Computed values

When the etch step *Ti + *OH + HF(g) + H2O(g) → *Ti-F + H2O(g) + H2O(g) (HF turning OH into H2O, with H2O as the proton's relay) on hydroxylated anatase TiO2(001), with 4.7 terminal OH per nm² (1.28 nm² supercell) is calculated with transition-state theory on ωB97M-V//r2SCAN+rVV10 (remark: not checked against measurements; the products lie above the transition state), the log10 of the rate constant of crossing the barrier in s⁻¹ (from the adsorbed state, 25 °C) is 3.2, the log10 of the rate constant of crossing the barrier in s⁻¹ (from the adsorbed state, 250 °C) is 7.1 and the log10 of the rate constant of crossing the barrier in s⁻¹ (from the adsorbed state, 600 °C) is 9.2.